At the DFT-r2SCAN level, an O atom (of a hydroxyl; neighbours Ga at 1.92 Å (which has 4 O), Zn at 2.01 Å (4 O), Zn at 2.18 Å (4 O); H at 0.985 Å; 0.98 Å from the defect) at interstitial H (charge +1; as a hydroxyl; nearest metals Ga at 2.4 Å, Zn at 2.5 Å, Ga at 2.7 Å, Ga at 2.8 Å and Zn at 2.8 Å) in amorphous gallium zinc oxide with an atomic Ga:Zn ratio of 2:1 (remark: such values missed their lab check; a learned potential made the glass) shows a quadrupole coupling C_Q of ¹⁷O of -5.15 MHz and a field-gradient asymmetry η of 0.79. At the DFT-r2SCAN level, ordinary Zn–O bond in the vicinity of the interface of amorphous SiO$_2$ on amorphous InGaZnO$_4$ (0.6 Å into the amorphous SiO2 from interface 1, total charge 0, reaction: Zn-O + H2O → Zn-OH + H-O) (remark: one path at one site in one model; the bonds that change differ from those named; only H's modes are counted, with one too many at the saddle; not checked against measurements) shows a zero-point correction to the forward barrier (with hydrogen) of -0.066 eV, a zero-point correction to the forward barrier (with deuterium) of -0.046 eV, a zero-point correction to the reverse barrier (with hydrogen) of -0.055 eV, a zero-point correction to the reverse barrier (with deuterium) of -0.039 eV, a zero-point correction to the reaction energy (with hydrogen) of -0.010 eV and a zero-point correction to the reaction energy (with deuterium) of -0.007 eV.